Calculated properties

| formula | space group | case | theory | remark | result |
|---|---|---|---|---|---|
| three-step thermal ALD of MoSi2 (Mo(CO)6 pulse, then SiH4 pulse, then H2 pulse) on Si-terminated hexagonal MoSi2(10-11) | - | doses: 10 Pa for 2 s then 100 Pa for 10 s then 100 Pa for 10 s, with 5 s purges | a mean-field microkinetic model on r²SCAN+rVV10//rev-vdW-DF2 (worse than guessing on published processes) | this model missed its lab check; the model has no sink for the precursor's carbon, so any that stays limits growth; no growth of MoSi2; that may be false, as this functional puts deposition too far uphill | net Mo growth per cycle (400 °C) 0.00 atoms/nm²; net Si growth per cycle (400 °C) 0.00 atoms/nm² |
| the transition state of the gas-phase oxidative addition Ir(CH2CHCH2)(CO)3 + CH3CH2I → Ir(CH2CHCH2)(C2H5)I(CO)3 | - | singlet path | ωB97X-D3(BJ) | - | magnitude of the imaginary frequency 436 cm-1; total Hirshfeld charge on the first reactant's atoms -0.05 e |
| Rh(hfac)(CO)2* → Rh(CF3C(O)CC(CF3)O)(CO)2* + H* on Rh(211) with 5.6 CO nm⁻² preadsorbed | - | 1.78 nm² cell, hfac: hexafluoroacetylacetonate | rev-vdW-DF2 | - | C-H distance in the transition state (breaking bond) 1.72 Å; magnitude of the transition state's imaginary frequency (rigid slab) 761 cm-1; net Bader charge on the adsorbate in the transition state -0.61 e; zero-point correction to the forward barrier -0.17 eV |
| alpha-Al2O3 | R-3c, #167 | lanthanum replacing aluminum adjacent to zirconium replacing aluminum (La_Al–Zr_Al), charge 0, spin 1/2, about C3 symmetry, nucleus: Zr with 6 O at 2.08 to 2.13 Å, part of the defect and with the most spin | r²SCAN on HSE06 geometries | hardly checked against measurements for such a metal; the orbital term is left out, and may be large; the isotropic part lacks core polarization; in a test radical the isotropic part was over 25% off the all-electron value | axial ⁹¹Zr hyperfine coupling b (A∥ = a + 2b) -15.2 MHz |